DFT results

Task: estimate the LDA result for a (111)-oriented CaTiO3/CaHfO3 perovskite superlattice (repeating sequence of 3 then 1 cation planes, unstressed cell) (remark: not checked against measurements).
Answer: energy relative to 0.75 perovskite CaTiO3 + 0.25 perovskite CaHfO3 49.2 meV per formula unit